DFT results

Calculations on an S atom (bonded to 4 W of the surface) of reacted SOCl2 (split into S (on W), O (on W) and 2 × Cl (on W)) on W(110) (clean surface) (coverage 0.88 per nm²) with RPBE ΔSCF on r²SCAN+rVV10 geometries (remark: not checked against measurements; other products may be lower) yield a S 2p3/2 CLS after adding the surface's pre-adsorption work function (ref. S bonded to O and 2 Cl in SOCl2 gas) of -7.39 eV.